crystal, space group, case, method, remark, result
reaction Rh(EtCp)(chd)* + O* → Rh(cyclo[C(CHCH3)CHCHCHCH])(chd)* + OH* on Rh(100), -, "chd: 1,3-cyclohexadiene", harmonic transition-state theory on rev-vdW-DF2, "this method missed its lab check on barriers; a bond is so stretched that an adsorbate may be little more than its pieces; an adsorbate's ring lies on the surface, and has nearly left its metal", base-10 logarithm of the per-site reverse rate constant in s⁻¹ at 300 °C and unit coverages -20.9
polar orthorhombic HfO2, Pca2_1, "nitrogen-nitrogen pair (NO–NO), in its lowest form at each charge", DD-r2SCAN, the spin is unsure; a doubtful electronic state; not checked against measurements, "double donor level (+2/+1) above E_v 2.58 eV; pressure coefficient of the (+2/+1) transition level relative to the valence band maximum -9 meV/GPa; pressure dependence of the (+2/+1) level depth below E_C, d(E_C − E_T)/dP 21 meV/GPa"
a-In-Ga-Zn-O (In:Ga:Zn = 2:1:2) containing an O_i defect, -, "at a site where it rests at charge 0 as a peroxide ion, with O bonded to Ga at 1.97 Å, In at 2.24 Å, and O bonded to Zn at 1.98 Å, Zn at 2.00 Å, Zn at 2.43 Å", HSE06 (relaxed in HSE06), "a learned potential made the glass; not checked against measurements, and a related check on crystals missed; the RPA puts such levels lower in energy; one site in one model; a lower form exists; includes a lasting rearrangement of the glass", transition level (0/-2) below E_c 0.85 eV
[Sb(C2H4NO2)(OH)5]- (solvent: water), -, "octahedral, singlet, ligand bound by 1 amine N; ligand, in any protonation state: glycinate", B3LYP-D4/C-PCM with no outer waters, -, d(Sb–N_amine) 2.243 Å; length of the shortest Sb–OH bond 1.986 Å; length of the longest antimony–hydroxide bond 2.017 Å